Relaxed structures from a DFT study of these cases:
- a 2-atom Sb cluster on bare rutile TiO2(110)
- a single Sb adatom on bare rutile TiO2(110)
- a 3-atom Sb cluster on bare rutile TiO2(110)
- a 4-atom Sb cluster on bare rutile TiO2(110)
- a 5-atom Sb cluster on bare rutile TiO2(110)
- a 6-atom Sb cluster on bare rutile TiO2(110)

They can include metastable forms and reference structures, such as a clean host or a free molecule. Learned potentials proposed many of the starting structures, and made any amorphous part.

A slab (H12O78Sb2Ti36), relaxed in PBEsol with the first 54 atoms held:
128
Lattice="10.9719 0 0 3.3121 10.4601 0 0 0 28.6" pbc="T T F"
H 0.693 0.504 2
H 3.074 2.247 2
H 5.455 3.991 2
H 7.836 5.734 2
H 10.216 7.477 2
H 12.597 9.221 2
H 6.2 1.511 2.433
O 2.484 1.582 2.391
O 4.865 3.325 2.391
H 8.581 3.255 2.433
H 10.962 4.998 2.433
O 7.245 5.068 2.391
H 2.371 6.741 2.433
O 9.626 6.812 2.391
H 4.751 8.485 2.433
O 12.007 8.555 2.391
H 7.132 10.228 2.433
O 3.415 10.298 2.391
O 6.676 0.872 3.001
O 9.057 2.615 3.001
O 11.438 4.358 3.001
O 2.846 6.102 3.001
O 5.227 7.845 3.001
O 7.608 9.588 3.001
Ti 0 0 4.27
Ti 5.486 0 4.27
O 9.032 0.152 4.27
O 4.321 1.591 4.27
Ti 2.381 1.743 4.27
Ti 7.867 1.743 4.27
O 11.413 1.895 4.27
O 6.701 3.335 4.27
Ti 4.761 3.487 4.27
Ti 10.247 3.487 4.27
O 2.821 3.639 4.27
O 9.082 5.078 4.27
Ti 1.656 5.23 4.27
Ti 7.142 5.23 4.27
O 5.202 5.382 4.27
O 11.463 6.822 4.27
Ti 4.037 6.973 4.27
Ti 9.523 6.973 4.27
O 7.583 7.125 4.27
O 2.871 8.565 4.27
Ti 6.417 8.717 4.27
Ti 11.903 8.717 4.27
O 9.964 8.869 4.27
O 5.252 10.308 4.27
O 6.676 0.872 5.538
O 9.057 2.615 5.538
O 11.438 4.358 5.538
O 2.846 6.102 5.538
O 5.227 7.845 5.538
O 7.608 9.588 5.538
O 2.408 1.726 6.307
O 4.77 3.464 6.304
O 7.159 5.221 6.301
O 9.54 6.968 6.309
O 11.924 8.71 6.301
O 3.349 10.458 6.304
Ti 5.977 4.272 7.423
Ti 13.188 9.553 7.423
O 8.645 0.704 7.546
O 11.012 2.447 7.55
O 9.499 4.517 7.544
O 4.803 5.926 7.546
Ti 8.383 6.034 7.465
O 11.883 6.263 7.544
Ti 10.778 7.794 7.465
Ti 1.303 0.853 7.555
O 4.756 1.02 7.574
Ti 3.571 2.519 7.556
Ti 9.101 2.553 7.623
O 7.128 2.768 7.552
O 2.428 4.196 7.55
Ti 2.9 6.054 7.623
O 7.19 7.669 7.555
O 3.294 7.996 7.551
O 9.576 9.416 7.555
O 5.676 9.729 7.573
Ti 6.71 0.825 7.682
Ti 11.477 4.317 7.673
Ti 5.275 7.802 7.682
Ti 7.654 9.537 7.68
O 2.402 1.73 8.839
O 4.792 3.487 8.837
O 7.155 5.225 8.838
O 9.538 6.968 8.841
O 11.918 8.713 8.838
O 3.317 10.442 8.836
O 6.714 0.859 9.538
O 9.082 2.616 9.521
O 11.438 4.37 9.52
O 2.848 6.087 9.521
O 5.239 7.813 9.537
O 7.636 9.561 9.535
Ti 4.781 3.472 10.625
Ti 7.15 5.225 10.623
Ti 9.539 6.965 10.631
Ti 11.92 8.717 10.623
Ti 3.334 10.447 10.625
O 4.339 1.633 10.948
O 11.424 1.844 10.914
Ti 10.192 3.444 10.899
O 2.881 3.623 10.914
Ti 1.729 5.281 10.899
O 5.22 10.313 10.947
O 9.072 0.1 10.967
Ti 7.863 1.719 11.009
Ti 2.386 1.751 10.964
O 6.701 3.369 10.962
O 9.079 5.11 10.963
O 5.253 5.338 10.967
O 11.446 6.844 10.963
Ti 4.076 6.982 11.009
O 7.633 7.075 10.977
O 2.852 8.586 10.962
Ti 6.444 8.71 11.001
O 10.01 8.816 10.977
Ti 8.813 10.444 11.001
O 6.691 0.862 12.079
O 9.092 2.616 12.057
O 11.493 4.296 12.095
O 2.849 6.079 12.057
O 5.245 7.838 12.079
O 7.613 9.596 12.075
Sb 2.458 1.651 13.808
Sb 11.897 3.744 14.052

A slab (H12O78Sb2Ti36), relaxed in rev-vdW-DF2 with the first 54 atoms held:
128
Lattice="10.9719 0 0 3.3121 10.4601 0 0 0 28.6" pbc="T T F"
H 0.693 0.504 2
H 3.074 2.247 2
H 5.455 3.991 2
H 7.836 5.734 2
H 10.216 7.477 2
H 12.597 9.221 2
H 6.2 1.511 2.433
O 2.484 1.582 2.391
O 4.865 3.325 2.391
H 8.581 3.255 2.433
H 10.962 4.998 2.433
O 7.245 5.068 2.391
H 2.371 6.741 2.433
O 9.626 6.812 2.391
H 4.751 8.485 2.433
O 12.007 8.555 2.391
H 7.132 10.228 2.433
O 3.415 10.298 2.391
O 6.676 0.872 3.001
O 9.057 2.615 3.001
O 11.438 4.358 3.001
O 2.846 6.102 3.001
O 5.227 7.845 3.001
O 7.608 9.588 3.001
Ti 0 0 4.27
Ti 5.486 0 4.27
O 9.032 0.152 4.27
O 4.321 1.591 4.27
Ti 2.381 1.743 4.27
Ti 7.867 1.743 4.27
O 11.413 1.895 4.27
O 6.701 3.335 4.27
Ti 4.761 3.487 4.27
Ti 10.247 3.487 4.27
O 2.821 3.639 4.27
O 9.082 5.078 4.27
Ti 1.656 5.23 4.27
Ti 7.142 5.23 4.27
O 5.202 5.382 4.27
O 11.463 6.822 4.27
Ti 4.037 6.973 4.27
Ti 9.523 6.973 4.27
O 7.583 7.125 4.27
O 2.871 8.565 4.27
Ti 6.417 8.717 4.27
Ti 11.903 8.717 4.27
O 9.964 8.869 4.27
O 5.252 10.308 4.27
O 6.676 0.872 5.538
O 9.057 2.615 5.538
O 11.438 4.358 5.538
O 2.846 6.102 5.538
O 5.227 7.845 5.538
O 7.608 9.588 5.538
O 2.404 1.729 6.323
O 4.768 3.464 6.319
O 7.159 5.222 6.315
O 9.539 6.969 6.324
O 11.922 8.71 6.315
O 3.348 10.459 6.319
Ti 5.945 4.312 7.444
Ti 13.158 9.594 7.444
Ti 8.353 6.075 7.487
Ti 10.748 7.834 7.487
O 8.646 0.703 7.569
Ti 1.273 0.894 7.579
O 4.754 1.022 7.598
O 11.012 2.445 7.573
Ti 3.54 2.56 7.58
O 7.126 2.771 7.578
O 2.429 4.195 7.574
O 9.497 4.519 7.569
O 4.803 5.924 7.569
O 11.882 6.265 7.569
O 7.191 7.667 7.579
O 3.292 7.998 7.578
O 9.576 9.414 7.579
O 5.674 9.731 7.598
Ti 6.689 0.857 7.717
Ti 9.078 2.585 7.655
Ti 11.453 4.348 7.702
Ti 2.875 6.086 7.654
Ti 5.252 7.832 7.717
Ti 7.631 9.568 7.715
O 2.397 1.736 8.877
O 4.793 3.487 8.873
O 7.155 5.225 8.877
O 9.538 6.966 8.88
O 11.918 8.712 8.877
O 3.316 10.441 8.873
O 6.712 0.862 9.582
O 9.077 2.62 9.563
O 11.435 4.373 9.557
O 2.846 6.093 9.563
O 5.237 7.815 9.582
O 7.634 9.563 9.579
Ti 4.78 3.471 10.668
Ti 7.15 5.224 10.669
Ti 9.539 6.965 10.677
Ti 11.92 8.717 10.669
Ti 3.334 10.447 10.668
O 9.07 0.103 11.018
O 4.34 1.629 10.992
Ti 2.386 1.749 11.018
O 11.421 1.848 10.962
O 6.701 3.367 11.015
Ti 10.193 3.444 10.952
O 2.877 3.625 10.962
O 9.08 5.109 11.017
Ti 1.726 5.278 10.953
O 5.25 5.34 11.018
O 11.446 6.842 11.017
O 7.629 7.078 11.027
O 2.853 8.584 11.015
O 10.007 8.819 11.027
O 5.222 10.31 10.992
Ti 7.862 1.718 11.071
Ti 4.075 6.98 11.071
Ti 6.443 8.708 11.061
Ti 8.813 10.442 11.061
O 9.094 2.618 12.125
O 2.845 6.076 12.125
O 7.612 9.596 12.147
O 6.688 0.863 12.153
O 11.491 4.298 12.159
O 5.244 7.84 12.153
Sb 2.454 1.657 13.886
Sb 11.879 3.768 14.148

A slab (H12O78Sb2Ti36), relaxed in PBEsol with the first 54 atoms held:
128
Lattice="10.9719 0 0 3.3121 10.4601 0 0 0 28.6" pbc="T T F"
H 0.693 0.504 2
H 3.074 2.247 2
H 5.455 3.991 2
H 7.836 5.734 2
H 10.216 7.477 2
H 12.597 9.221 2
H 6.2 1.511 2.433
O 2.484 1.582 2.391
O 4.865 3.325 2.391
H 8.581 3.255 2.433
H 10.962 4.998 2.433
O 7.245 5.068 2.391
H 2.371 6.741 2.433
O 9.626 6.812 2.391
H 4.751 8.485 2.433
O 12.007 8.555 2.391
H 7.132 10.228 2.433
O 3.415 10.298 2.391
O 6.676 0.872 3.001
O 9.057 2.615 3.001
O 11.438 4.358 3.001
O 2.846 6.102 3.001
O 5.227 7.845 3.001
O 7.608 9.588 3.001
Ti 0 0 4.27
Ti 5.486 0 4.27
O 9.032 0.152 4.27
O 4.321 1.591 4.27
Ti 2.381 1.743 4.27
Ti 7.867 1.743 4.27
O 11.413 1.895 4.27
O 6.701 3.335 4.27
Ti 4.761 3.487 4.27
Ti 10.247 3.487 4.27
O 2.821 3.639 4.27
O 9.082 5.078 4.27
Ti 1.656 5.23 4.27
Ti 7.142 5.23 4.27
O 5.202 5.382 4.27
O 11.463 6.822 4.27
Ti 4.037 6.973 4.27
Ti 9.523 6.973 4.27
O 7.583 7.125 4.27
O 2.871 8.565 4.27
Ti 6.417 8.717 4.27
Ti 11.903 8.717 4.27
O 9.964 8.869 4.27
O 5.252 10.308 4.27
O 6.676 0.872 5.538
O 9.057 2.615 5.538
O 11.438 4.358 5.538
O 2.846 6.102 5.538
O 5.227 7.845 5.538
O 7.608 9.588 5.538
O 2.404 1.73 6.311
O 4.783 3.472 6.309
O 7.171 5.221 6.312
O 9.545 6.959 6.316
O 11.92 8.698 6.312
O 3.336 10.448 6.308
Ti 1.248 0.811 7.469
Ti 3.631 2.556 7.47
Ti 6.015 4.303 7.458
Ti 8.4 6.048 7.488
Ti 10.763 7.778 7.487
Ti 13.146 9.525 7.457
O 8.644 0.693 7.55
O 4.743 1.027 7.562
O 11.025 2.435 7.551
O 7.124 2.77 7.561
O 2.435 4.179 7.551
O 9.506 4.513 7.568
O 4.814 5.923 7.55
O 11.885 6.255 7.568
O 7.194 7.667 7.557
O 3.293 8 7.56
O 9.575 9.411 7.556
O 5.674 9.743 7.563
Ti 6.722 0.821 7.686
Ti 9.103 2.563 7.685
Ti 11.485 4.305 7.686
Ti 2.893 6.051 7.685
Ti 5.273 7.794 7.688
Ti 7.654 9.537 7.689
O 2.398 1.735 8.848
O 4.778 3.479 8.845
O 7.151 5.22 8.842
O 11.925 8.716 8.84
O 3.328 10.452 8.845
O 9.539 6.966 8.863
O 6.698 0.854 9.53
O 9.081 2.59 9.528
O 11.469 4.326 9.529
O 2.875 6.077 9.528
O 5.247 7.825 9.531
O 7.627 9.572 9.531
Ti 2.402 1.729 10.641
Ti 4.781 3.476 10.638
Ti 7.158 5.215 10.634
Ti 11.926 8.708 10.632
Ti 3.331 10.448 10.637
Ti 9.539 6.96 10.695
O 9.062 5.088 10.939
O 11.474 6.853 10.934
O 9.088 0.102 10.971
O 4.31 1.617 10.97
Ti 7.887 1.731 11.011
O 11.467 1.842 10.98
O 6.688 3.359 10.967
Ti 10.27 3.468 11.006
O 2.87 3.581 10.982
Ti 1.684 5.214 11.005
O 5.247 5.323 10.975
Ti 4.057 6.962 11.013
O 7.621 7.063 10.965
O 2.866 8.595 10.964
Ti 6.435 8.707 11.012
O 10.024 8.824 10.961
O 5.245 10.336 10.97
Ti 8.818 10.452 11.011
O 6.698 0.857 12.075
O 9.078 2.603 12.072
O 11.437 4.375 12.075
O 2.86 6.092 12.074
O 5.247 7.832 12.076
O 7.637 9.563 12.076
Sb 9.817 6.863 13.841
Sb 10.596 6.969 16.188

A slab (H12O78Sb2Ti36), relaxed in rev-vdW-DF2 with the first 54 atoms held:
128
Lattice="10.9719 0 0 3.3121 10.4601 0 0 0 28.6" pbc="T T F"
H 0.693 0.504 2
H 3.074 2.247 2
H 5.455 3.991 2
H 7.836 5.734 2
H 10.216 7.477 2
H 12.597 9.221 2
H 6.2 1.511 2.433
O 2.484 1.582 2.391
O 4.865 3.325 2.391
H 8.581 3.255 2.433
H 10.962 4.998 2.433
O 7.245 5.068 2.391
H 2.371 6.741 2.433
O 9.626 6.812 2.391
H 4.751 8.485 2.433
O 12.007 8.555 2.391
H 7.132 10.228 2.433
O 3.415 10.298 2.391
O 6.676 0.872 3.001
O 9.057 2.615 3.001
O 11.438 4.358 3.001
O 2.846 6.102 3.001
O 5.227 7.845 3.001
O 7.608 9.588 3.001
Ti 0 0 4.27
Ti 5.486 0 4.27
O 9.032 0.152 4.27
O 4.321 1.591 4.27
Ti 2.381 1.743 4.27
Ti 7.867 1.743 4.27
O 11.413 1.895 4.27
O 6.701 3.335 4.27
Ti 4.761 3.487 4.27
Ti 10.247 3.487 4.27
O 2.821 3.639 4.27
O 9.082 5.078 4.27
Ti 1.656 5.23 4.27
Ti 7.142 5.23 4.27
O 5.202 5.382 4.27
O 11.463 6.822 4.27
Ti 4.037 6.973 4.27
Ti 9.523 6.973 4.27
O 7.583 7.125 4.27
O 2.871 8.565 4.27
Ti 6.417 8.717 4.27
Ti 11.903 8.717 4.27
O 9.964 8.869 4.27
O 5.252 10.308 4.27
O 6.676 0.872 5.538
O 9.057 2.615 5.538
O 11.438 4.358 5.538
O 2.846 6.102 5.538
O 5.227 7.845 5.538
O 7.608 9.588 5.538
O 2.402 1.73 6.327
O 4.781 3.473 6.324
O 7.169 5.222 6.326
O 9.544 6.961 6.33
O 11.918 8.7 6.327
O 3.335 10.448 6.324
Ti 1.216 0.853 7.492
Ti 3.599 2.598 7.492
Ti 5.983 4.345 7.48
Ti 8.368 6.089 7.507
Ti 10.732 7.821 7.508
Ti 13.115 9.568 7.481
O 8.643 0.692 7.574
O 4.74 1.03 7.591
O 11.024 2.435 7.576
O 7.121 2.773 7.589
O 2.434 4.179 7.576
O 9.502 4.515 7.597
O 4.814 5.923 7.575
O 11.883 6.258 7.597
O 7.193 7.667 7.583
O 3.29 8.002 7.59
O 9.574 9.411 7.582
O 5.67 9.746 7.591
Ti 6.697 0.855 7.723
Ti 9.078 2.596 7.723
Ti 11.46 4.338 7.723
Ti 2.868 6.083 7.722
Ti 5.247 7.827 7.724
Ti 7.629 9.57 7.724
O 2.395 1.737 8.886
O 4.776 3.481 8.883
O 7.149 5.219 8.877
O 9.537 6.968 8.898
O 11.924 8.716 8.878
O 3.326 10.454 8.883
O 6.696 0.859 9.575
O 9.078 2.59 9.574
O 11.464 4.332 9.574
O 2.873 6.08 9.574
O 5.241 7.829 9.576
O 7.622 9.577 9.575
Ti 2.4 1.729 10.688
Ti 4.779 3.475 10.684
Ti 7.157 5.214 10.676
Ti 9.538 6.96 10.732
Ti 11.924 8.705 10.678
Ti 3.329 10.447 10.684
O 9.083 0.103 11.028
O 4.309 1.615 11.022
O 11.462 1.844 11.033
O 6.688 3.355 11.016
O 2.866 3.584 11.033
O 9.063 5.088 10.988
O 5.244 5.326 11.028
O 11.47 6.85 10.988
O 7.615 7.068 11.004
O 2.867 8.592 11.016
O 10.019 8.829 11.004
O 5.244 10.334 11.022
Ti 7.886 1.729 11.077
Ti 10.268 3.468 11.069
Ti 1.68 5.214 11.069
Ti 4.056 6.96 11.078
Ti 6.434 8.705 11.072
Ti 8.816 10.45 11.072
O 9.072 2.611 12.15
O 11.438 4.368 12.148
O 6.694 0.856 12.151
O 2.855 6.096 12.151
O 5.248 7.831 12.152
O 7.637 9.559 12.15
Sb 9.704 6.914 13.949
Sb 10.587 6.975 16.276

A slab (H12O78Sb3Ti36, net moment 1 μB), relaxed in r2SCAN+rVV10 with the first 54 atoms held:
129
Lattice="10.9719 0 0 3.3121 10.4601 0 0 0 28.6" pbc="T T F"
H 0.693 0.504 2
H 3.074 2.247 2
H 5.455 3.991 2
H 7.836 5.734 2
H 10.216 7.477 2
H 12.597 9.221 2
H 6.2 1.511 2.433
O 2.484 1.582 2.391
O 4.865 3.325 2.391
H 8.581 3.255 2.433
H 10.962 4.998 2.433
O 7.245 5.068 2.391
H 2.371 6.741 2.433
O 9.626 6.812 2.391
H 4.751 8.485 2.433
O 12.007 8.555 2.391
H 7.132 10.228 2.433
O 3.415 10.298 2.391
O 6.676 0.872 3.001
O 9.057 2.615 3.001
O 11.438 4.358 3.001
O 2.846 6.102 3.001
O 5.227 7.845 3.001
O 7.608 9.588 3.001
Ti 0 0 4.27
Ti 5.486 0 4.27
O 9.032 0.152 4.27
O 4.321 1.591 4.27
Ti 2.381 1.743 4.27
Ti 7.867 1.743 4.27
O 11.413 1.895 4.27
O 6.701 3.335 4.27
Ti 4.761 3.487 4.27
Ti 10.247 3.487 4.27
O 2.821 3.639 4.27
O 9.082 5.078 4.27
Ti 1.656 5.23 4.27
Ti 7.142 5.23 4.27
O 5.202 5.382 4.27
O 11.463 6.822 4.27
Ti 4.037 6.973 4.27
Ti 9.523 6.973 4.27
O 7.583 7.125 4.27
O 2.871 8.565 4.27
Ti 6.417 8.717 4.27
Ti 11.903 8.717 4.27
O 9.964 8.869 4.27
O 5.252 10.308 4.27
O 6.676 0.872 5.538
O 9.057 2.615 5.538
O 11.438 4.358 5.538
O 2.846 6.102 5.538
O 5.227 7.845 5.538
O 7.608 9.588 5.538
O 2.407 1.728 6.297
O 4.789 3.465 6.305
O 7.17 5.21 6.301
O 9.559 6.968 6.311
O 11.922 8.704 6.315
O 3.319 10.435 6.302
Ti 1.185 0.841 7.43
Ti 8.38 6.094 7.442
O 11.022 2.449 7.545
Ti 3.589 2.59 7.464
O 2.433 4.186 7.534
Ti 5.98 4.344 7.462
O 4.812 5.925 7.523
O 7.191 7.671 7.535
Ti 10.759 7.861 7.529
Ti 13.079 9.55 7.531
O 8.637 0.706 7.571
O 4.738 1.017 7.574
O 7.125 2.765 7.573
Ti 11.451 4.34 7.629
O 9.514 4.514 7.567
Ti 2.857 6.079 7.577
O 11.896 6.249 7.569
Ti 5.255 7.828 7.579
O 3.305 7.993 7.575
O 9.556 9.416 7.567
Ti 7.627 9.572 7.644
O 5.671 9.728 7.564
Ti 6.693 0.862 7.676
Ti 9.076 2.595 7.671
O 0.031 0.025 8.832
O 2.396 1.737 8.841
O 4.774 3.484 8.849
O 7.159 5.229 8.847
O 9.523 6.965 8.859
O 11.906 8.71 8.866
O 11.477 4.336 9.541
O 2.893 6.045 9.524
O 5.289 7.775 9.536
O 6.678 0.848 9.556
O 9.088 2.618 9.551
O 7.609 9.551 9.56
Ti 2.397 1.716 10.623
Ti 4.776 3.481 10.634
Ti 7.153 5.216 10.632
Ti 9.539 6.946 10.646
Ti 3.322 10.444 10.619
Ti 4.047 6.969 10.713
O 2.907 8.56 10.758
Ti 11.906 8.694 10.811
O 9.1 0.126 10.904
Ti 12.583 5.14 10.924
O 11.447 6.817 10.933
O 5.255 10.326 10.946
Ti 5.52 0.016 11.019
O 4.318 1.616 10.978
Ti 7.884 1.732 10.998
O 11.473 1.847 10.969
O 6.69 3.36 10.974
Ti 10.241 3.444 11.014
O 2.874 3.582 10.978
O 9.072 5.098 10.974
O 5.247 5.338 10.96
O 7.612 7.067 11.008
Ti 6.507 8.742 10.958
O 9.995 8.802 10.99
O 6.718 0.842 12.092
O 9.078 2.585 12.092
O 11.47 4.352 12.082
O 2.873 6.101 12.072
O 5.132 7.886 12.107
O 7.607 9.575 12.095
Sb 12.584 9.021 13.748
Sb 4.429 8.612 13.912
Sb 2.583 6.443 14.078

A slab (H12O78Sb3Ti36, net moment 1 μB), relaxed in r2SCAN+rVV10 with the first 54 atoms held:
129
Lattice="10.9719 0 0 3.3121 10.4601 0 0 0 28.6" pbc="T T F"
H 0.693 0.504 2
H 3.074 2.247 2
H 5.455 3.991 2
H 7.836 5.734 2
H 10.216 7.477 2
H 12.597 9.221 2
H 6.2 1.511 2.433
O 2.484 1.582 2.391
O 4.865 3.325 2.391
H 8.581 3.255 2.433
H 10.962 4.998 2.433
O 7.245 5.068 2.391
H 2.371 6.741 2.433
O 9.626 6.812 2.391
H 4.751 8.485 2.433
O 12.007 8.555 2.391
H 7.132 10.228 2.433
O 3.415 10.298 2.391
O 6.676 0.872 3.001
O 9.057 2.615 3.001
O 11.438 4.358 3.001
O 2.846 6.102 3.001
O 5.227 7.845 3.001
O 7.608 9.588 3.001
Ti 0 0 4.27
Ti 5.486 0 4.27
O 9.032 0.152 4.27
O 4.321 1.591 4.27
Ti 2.381 1.743 4.27
Ti 7.867 1.743 4.27
O 11.413 1.895 4.27
O 6.701 3.335 4.27
Ti 4.761 3.487 4.27
Ti 10.247 3.487 4.27
O 2.821 3.639 4.27
O 9.082 5.078 4.27
Ti 1.656 5.23 4.27
Ti 7.142 5.23 4.27
O 5.202 5.382 4.27
O 11.463 6.822 4.27
Ti 4.037 6.973 4.27
Ti 9.523 6.973 4.27
O 7.583 7.125 4.27
O 2.871 8.565 4.27
Ti 6.417 8.717 4.27
Ti 11.903 8.717 4.27
O 9.964 8.869 4.27
O 5.252 10.308 4.27
O 6.676 0.872 5.538
O 9.057 2.615 5.538
O 11.438 4.358 5.538
O 2.846 6.102 5.538
O 5.227 7.845 5.538
O 7.608 9.588 5.538
O 2.391 1.741 6.303
O 4.772 3.486 6.307
O 7.154 5.224 6.297
O 9.557 6.977 6.302
O 11.922 8.704 6.315
O 3.314 10.445 6.311
Ti 1.183 0.85 7.441
Ti 8.377 6.106 7.424
O 4.735 1.032 7.533
Ti 3.596 2.585 7.462
O 7.116 2.772 7.543
Ti 5.979 4.348 7.466
O 7.193 7.686 7.549
Ti 10.775 7.852 7.536
Ti 13.089 9.539 7.527
O 5.673 9.746 7.545
O 8.627 0.706 7.554
Ti 6.713 0.856 7.577
O 11.008 2.443 7.556
Ti 9.078 2.618 7.625
O 2.424 4.192 7.565
O 9.498 4.51 7.553
O 4.812 5.939 7.558
O 11.887 6.25 7.582
Ti 5.238 7.834 7.638
O 3.307 8.002 7.572
O 9.56 9.423 7.558
Ti 7.613 9.577 7.579
Ti 11.462 4.348 7.665
Ti 2.869 6.075 7.668
O 2.39 1.737 8.85
O 7.152 5.228 8.841
O 9.521 6.939 8.832
O 4.773 3.483 8.85
O 11.929 8.711 8.861
O 3.34 10.457 8.86
O 6.664 0.896 9.52
O 9.054 2.608 9.537
O 7.587 9.632 9.531
O 11.447 4.324 9.553
O 2.886 6.093 9.557
O 5.265 7.858 9.556
Ti 2.393 1.738 10.632
Ti 4.774 3.484 10.635
Ti 7.154 5.236 10.623
Ti 9.542 6.962 10.618
Ti 3.326 10.454 10.645
Ti 5.49 0.003 10.715
Ti 11.904 8.729 10.821
O 9.965 8.853 10.765
O 9.08 0.136 10.938
Ti 7.945 1.814 10.921
O 11.431 6.829 10.901
O 4.31 1.613 10.956
O 11.455 1.852 10.98
O 6.681 3.37 10.968
Ti 10.291 3.504 11.01
O 2.866 3.591 10.984
O 9.055 5.104 10.962
Ti 1.667 5.219 10.998
O 5.238 5.337 10.981
Ti 4.017 6.941 11.015
O 7.615 7.086 10.954
O 2.87 8.608 10.986
Ti 6.354 8.661 10.958
O 5.258 10.344 11
O 6.684 0.854 12.07
O 9.054 2.603 12.079
O 11.447 4.366 12.093
O 2.838 6.108 12.094
O 5.255 7.838 12.093
O 7.738 9.528 12.106
Sb 11.26 8.399 13.756
Sb 8.44 8.808 13.914
Sb 6.976 0.518 14.075

A slab (H12O78Sb3Ti36, net moment 1 μB), relaxed in r2SCAN+rVV10 with the first 54 atoms held:
129
Lattice="10.9719 0 0 3.3121 10.4601 0 0 0 28.6" pbc="T T F"
H 0.693 0.504 2
H 3.074 2.247 2
H 5.455 3.991 2
H 7.836 5.734 2
H 10.216 7.477 2
H 12.597 9.221 2
H 6.2 1.511 2.433
O 2.484 1.582 2.391
O 4.865 3.325 2.391
H 8.581 3.255 2.433
H 10.962 4.998 2.433
O 7.245 5.068 2.391
H 2.371 6.741 2.433
O 9.626 6.812 2.391
H 4.751 8.485 2.433
O 12.007 8.555 2.391
H 7.132 10.228 2.433
O 3.415 10.298 2.391
O 6.676 0.872 3.001
O 9.057 2.615 3.001
O 11.438 4.358 3.001
O 2.846 6.102 3.001
O 5.227 7.845 3.001
O 7.608 9.588 3.001
Ti 0 0 4.27
Ti 5.486 0 4.27
O 9.032 0.152 4.27
O 4.321 1.591 4.27
Ti 2.381 1.743 4.27
Ti 7.867 1.743 4.27
O 11.413 1.895 4.27
O 6.701 3.335 4.27
Ti 4.761 3.487 4.27
Ti 10.247 3.487 4.27
O 2.821 3.639 4.27
O 9.082 5.078 4.27
Ti 1.656 5.23 4.27
Ti 7.142 5.23 4.27
O 5.202 5.382 4.27
O 11.463 6.822 4.27
Ti 4.037 6.973 4.27
Ti 9.523 6.973 4.27
O 7.583 7.125 4.27
O 2.871 8.565 4.27
Ti 6.417 8.717 4.27
Ti 11.903 8.717 4.27
O 9.964 8.869 4.27
O 5.252 10.308 4.27
O 6.676 0.872 5.538
O 9.057 2.615 5.538
O 11.438 4.358 5.538
O 2.846 6.102 5.538
O 5.227 7.845 5.538
O 7.608 9.588 5.538
O 2.423 1.728 6.302
O 4.785 3.475 6.314
O 7.155 5.202 6.308
O 9.55 6.955 6.302
O 11.93 8.694 6.308
O 3.338 10.434 6.299
Ti 1.245 0.865 7.429
Ti 8.335 6.066 7.44
O 8.645 0.697 7.521
O 11.016 2.442 7.526
Ti 3.635 2.626 7.523
O 2.424 4.184 7.547
Ti 5.943 4.328 7.53
O 7.19 7.672 7.537
Ti 10.736 7.816 7.466
O 9.576 9.415 7.533
Ti 13.125 9.572 7.463
Ti 6.699 0.849 7.606
O 4.754 1.012 7.581
Ti 9.072 2.596 7.606
O 7.134 2.757 7.566
Ti 11.467 4.33 7.586
O 9.507 4.506 7.567
O 4.806 5.932 7.567
O 11.885 6.247 7.572
O 3.296 7.992 7.586
Ti 7.63 9.561 7.603
O 5.682 9.739 7.577
Ti 2.864 6.089 7.683
Ti 5.248 7.824 7.681
O 2.356 1.748 8.829
O 7.158 5.251 8.84
O 3.316 10.459 8.849
O 4.785 3.473 8.861
O 9.533 6.978 8.853
O 11.914 8.718 8.858
O 6.776 0.814 9.545
O 9.076 2.562 9.541
O 11.473 4.319 9.527
O 7.657 9.525 9.527
O 2.865 6.062 9.566
O 5.261 7.814 9.562
Ti 2.418 1.693 10.61
Ti 7.191 5.192 10.634
Ti 9.538 6.963 10.635
Ti 11.917 8.711 10.642
Ti 3.327 10.453 10.629
O 4.287 1.541 10.77
Ti 7.878 1.723 10.841
O 6.772 3.372 10.846
Ti 4.745 3.535 10.797
Ti 10.368 3.503 10.84
O 9.097 5.095 10.923
Ti 8.74 10.373 10.865
O 9.059 0.103 11.019
O 11.441 1.831 10.964
O 2.86 3.554 11.027
Ti 1.691 5.246 11.022
O 5.274 5.337 11.01
O 11.456 6.848 10.979
Ti 4.047 6.979 11.023
O 7.652 7.076 11.009
O 2.858 8.588 10.972
Ti 6.425 8.66 11.018
O 10.022 8.836 10.996
O 5.234 10.319 10.951
O 6.554 1.064 12.112
O 9.086 2.609 12.113
O 11.427 4.325 12.054
O 2.87 6.079 12.104
O 5.24 7.834 12.105
O 7.631 9.606 12.055
Sb 5.328 2.169 13.368
Sb 9.428 3.053 14.064
Sb 7.029 3.461 15.093
